Computed values

Within ωB97M-V/SMD//B3LYP-D4, the aqueous cleavage of the Si-O bond of Si(NH2)2(OH)-OSiH3 (a cluster model of silicon oxynitride) by HO2⁻ (keeping its O-O bond) (explicit solvation by 3 further H2O, 1 mol dm⁻³ etchant, by an associative mechanism) (remark: this method missed its lab check) is found to have an electronic energy of the third intermediate relative to the separated reactants (adduct) of -69.9 kJ/mol, an electronic energy of the fourth transition state relative to the separated reactants (Si-O breaks) of -31.1 kJ/mol and an electronic energy of the product complex relative to the separated reactants of -53.9 kJ/mol.

Within ωB97M-V/SMD//B3LYP-D4, the aqueous cleavage of the Si-O bond of Si(OH)3-OSiH3 (a cluster model of SiO2) by water (helped by H3PO4) (3 further explicit waters, etchant at 1 mol/L, associative path) (remark: this method missed its lab check) is found to have an electronic energy of the third intermediate relative to the separated reactants (adduct) of 1.3 kJ/mol.

Within ωB97M-V/SMD//B3LYP-D4, the aqueous cleavage of the Si-H bond of SiH2(NH2)-H (a cluster model of hydrogen-rich nitride or polysilazane) by F⁻ (explicit solvation by 3 further H2O, 1 mol dm⁻³ etchant, by an associative mechanism) (remark: this method missed its lab check) is found to have an electronic energy of the third intermediate relative to the separated reactants (adduct) of -51.3 kJ/mol, an electronic energy of the fourth transition state relative to the separated reactants (Si-H breaks) of 3.7 kJ/mol, an electronic energy of the fourth intermediate relative to the separated reactants (with the bond broken and a new group on the center) of -32.3 kJ/mol, an electronic energy of the fifth transition state relative to the separated reactants (2 H transfers) of -16.3 kJ/mol and an electronic energy of the product complex relative to the separated reactants of -98.2 kJ/mol.

the H2C2O4-mediated scission of the Ta–O bond of the Ta$_{2}$O$_{5}$ cluster model TaO(OH)$_{2}$-OTaO(OH)$_{2}$ in water (explicit solvation by 3 further H2O, 1 mol dm⁻³ etchant, mechanism in which the metal first coordinates the new ligand) was studied in ωB97M-V/SMD//B3LYP-D4 (remark: this method missed its lab check; includes the metal's uptake of water; the metal may hold too few waters; forms with a further bridge, which can be much lower, were left out), where its electronic energy of the third intermediate relative to the separated reactants (with the bond whole and a new group other than water on the metal) equals -205.2 kJ/mol, its electronic energy of the fourth transition state relative to the separated reactants (Ta-O breaks) equals -168.2 kJ/mol and its electronic energy of the product complex relative to the separated reactants equals -187.7 kJ/mol.